Computed values

LDA on r2SCAN+rVV10 geometries predicts that a free-standing (101) film of 6 cation layers cut from tetragonal (P42/nmc) Hf0.5Zr0.5O2 (indexed on a 3.6 × 3.6 × 5.2 Å cell, Hf and Zr in alternate planes, bare, doped with 1 Ta for Hf and 1 N for O per 45 Å² cell, dopants in the second cation layer) (remark: the same calculation in r2SCAN+rVV10 missed its lab check; the doped film is only metastable; the doped film is only metastable with the dopants in the middle) has a Ta segregation energy relative to the central layer of the film, negative for favorable segregation of -0.160 eV per Ta.